Formula & Symmetry & Case & Theory & Remark & Result \\
\hline
RbLiCl2 & Cmcm & neutral Rb vacancy, 48-atom cell & mTASK & doubtful & net spin moment of the cell 1 μB \\
Mo2Ti2S7Te & P3m1 & neutral tellurium on the sulfur site (site 6 of 7), 36-atom supercell & v2-sregTM & doubtful & net spin moment of the cell 2.189 μB \\
Cs2PaF7 & C2/c & neutral H interstitial, 40-atom cell & r²SCAN & - & net spin moment of the cell 1 μB \\
V2ZrO7 & Pa-3 & lutetium-on-zirconium substitution, 1 in every 4 substituted & r2SCAN+rVV10 & - & net spin moment of the cell 1 μB; largest spin moment on one atom 0.062 μB \\
RhInNa2O4 & P2/m & calcium-on-sodium substitution (site 1 of 2), 1 in every 8 substituted & r²SCAN & - & net spin moment of the cell 1 μB; largest spin moment on one atom 0.741 μB \\
Ga2CdSiO6 & P-3m1 & neutral cadmium on the gallium site, 40-atom supercell & GGA-PBEsol & doubtful & net spin moment of the cell 0.375 μB; largest spin moment on one atom 0.186 μB \\
AlGa4N3P2 & C2 & zinc-on-gallium substitution (4-fold site), 1 in every 12 substituted & r²SCAN & - & net spin moment of the cell 1 μB; largest spin moment on one atom 0.242 μB \\
Cd7ZnSeTe7 & Cm & Sb substituting for Te (site 3 of 7), 1 in 21 & mBEEF & doubtful: the moment doesn't fit the electron count, so bands are partly filled on this k-mesh & net spin moment of the cell 0.568 μB; largest spin moment on one atom 0.098 μB \\